Simulation summary

Within GGA-PBEsol, Pb2HfTiO6 in Imm2 (at 8 GPa) is found to have a lowest ω_opt(Γ) (< 0 if imaginary) of 19.99 cm-1.
SrMgCu₂Zn₂ in #164 (using the SrMgAu₂Zn₂ cell parameters) was studied in HSE, where its lowest ω_opt(Γ) (< 0 if imaginary) equals 69.28 cm-1.
InVO₄-III (sheared by +0.75% between the [010] and [001] axes) was studied in GGA-PBEsol, where its lowest ω_opt(Γ) (< 0 if imaginary) equals 101.7 cm-1.
Within GGA-PBEsol, CdPd₅As in #123 is found to have a lowest ω_opt(Γ) (< 0 if imaginary) of 90.53 cm-1.
Within GGA-PBEsol, LiHfIrPb in #216 is found to have a lowest ω_opt(Γ) (< 0 if imaginary) of 133.4 cm-1 and a Δn (n_e − n_o) of 0.000.
Pb₃CdSe₄ in #12 ((010) plane strained biaxially by -0.75%) was studied in GGA-PBEsol, where its lowest ω_opt(Γ) (< 0 if imaginary) equals 47.93 cm-1.
Within GGA-PBEsol, ZnAlBS₄ in #82 is found to have a lowest ω_opt(Γ) (< 0 if imaginary) of 119.6 cm-1, an average high-frequency dielectric constant of 5.773, a direction-averaged n(0) of 2.403 and a Δn (n_e − n_o) of 0.007.
Ga₂Al₂As₃Sb in #38 was studied in GGA-PBEsol, where its lowest ω_opt(Γ) (< 0 if imaginary) equals 45.21 cm-1, its mean κ_lat (T = 300 K) equals 23.96 W/m-K and its lattice thermal conductivity (κ_xx + κ_yy + κ_zz)/3 at 300 K with one isotope per element equals 24.34 W/m-K.
Zn₂As₂O₇ in #12 (at 15 GPa) was studied in PET-OMat-S (machine-learned potential), where its lowest ω_opt(Γ) (< 0 if imaginary) equals -142.8 cm-1.
Within r²SCAN, Co₂RhNi₃Sc₆ in #71 is found to have a lowest ω_opt(Γ) (< 0 if imaginary) of 99.97 cm-1.
Within r²SCAN, Ba₃Mg₃SbAs₂H₃ in #146 is found to have a lowest ω_opt(Γ) (< 0 if imaginary) of 68.82 cm-1, an average high-frequency dielectric constant of 7.385, a direction-averaged n(0) of 2.717 and a Δn (n_e − n_o) of -0.116.
Within PET-MAD-S 1.6 (machine-learned potential), Ta₃MoW₄ in #65 is found to have a lowest ω_opt(Γ) (< 0 if imaginary) of 118.6 cm-1.
Within GGA-PBEsol, Ca₃FeNb₂O₉ in #164 is found to have a lowest ω_opt(Γ) (< 0 if imaginary) of -182.3 cm-1.
Within HSE, Hf₄RhZn in #123 ((001) plane strained biaxially by +1%) is found to have a lowest ω_opt(Γ) (< 0 if imaginary) of 59.41 cm-1.
Within PET-OMat-S (machine-learned potential), YAl₂B₂N₅ in #44 is found to have a lowest ω_opt(Γ) (< 0 if imaginary) of -74.76 cm-1.
Within GGA-PBEsol, Ir3CuAl4 in P4/mmm is found to have a lowest ω_opt(Γ) (< 0 if imaginary) of 81.72 cm-1, a phonon-limited basal-plane resistivity at 300 K of 11.56 μΩ·cm, a phonon-limited resistivity along the c axis at 300 K of 21.94 μΩ·cm, an e-ph coupling constant of 0.314 and an electron mean free path at 300 K of 12.20 nm.